Calculated properties

With LAK with a full core hole on r2SCAN geometries, we obtain for an O atom (neighbours Ga at 1.92 Å (which has 4 O), Ga at 1.94 Å (4 O), Zn at 2.00 Å (3 O), Zn at 2.34 Å (4 O); 2.68 Å from the defect) at an O vacancy (charge 0; the missing O was bonded to 2 In and 2 Zn; nearest metals In at 1.7 Å, Zn at 1.9 Å, In at 2.1 Å, Zn at 2.1 Å and Ga at 3.4 Å) in a-InGaZnO₄ at a low density of 5.24 g/cm³ (remark: such values missed their lab check; a learned potential made the glass) a defect-induced shift of the same atom's O K-edge onset of -0.14 eV and a defect-induced shift of the same atom's O K-edge absorption centroid of -0.26 eV.